Calculated properties

At the PBE level, ordered Zr₀.₅Hf₀.₅O₂ [No. 123] (remark: doubtful: it includes the strain energy of another functional's geometry) shows a ΔH_f of -3.43 eV per atom.